DFT results

r2SCAN+rVV10 run on clean m-HfO2(-111), Al atom (bonded to O and 2 C, and to O of the surface) of intact adsorbed AlMe2(OiPr), coverage 0.76 per nm² finished: Al–O bond length = 1.85 Å, smallest bond length d(Al–C) = 1.95 Å, distance from Al to its farthest bonded C neighbor = 2.02 Å, adsorbate–substrate bond distance d(Al–O) = 1.77 Å, height above the topmost non-hydrogen atom of the adsorbate-free surface = 1.4 Å